Task: estimate the HISS result for an O vacancy with added H and OH near the interface of nitrided SiO2 on the polar faces of 4H-SiC (0.9 Å into the amorphous SiO2 from interface 1, the Si face, (0001), of 4H-SiC against nitrided SiO2) (remark: one site in one model; a lower structure may be missing; not checked against measurements).
Answer: binding energy (positive if bound) relative to a free H atom and a free OH radical (charge +2 before and after) 8.99 eV, binding energy (positive if bound) relative to a free H atom and a free OH radical (charge 0 before and after) 7.35 eV, binding energy (positive if bound) relative to a free H atom and a free OH radical (Fermi level at the VBM of 4H-SiC) 8.99 eV, binding energy (positive if bound) relative to a free H atom and a free OH radical (Fermi level at mid-gap of 4H-SiC) 7.35 eV and binding energy (positive if bound) relative to a free H atom and a free OH radical (Fermi level at the CBM of 4H-SiC) 7.35 eV

Task: estimate the HISS result for a regular Si-Si bond with added H and OH near the interface of SiO2 on Si0.5Ge0.5(001) strained to Si (1.6 Å into the Si0.5Ge0.5 from interface 1) (remark: one site in one model; a lower structure may be missing; its rebonding leaves an atom further out short of a bond; its depth differs with its charge; not checked against measurements).
Answer: binding energy (positive if bound) relative to a free H atom and a free OH radical (charge +1 before and after) 6.31 eV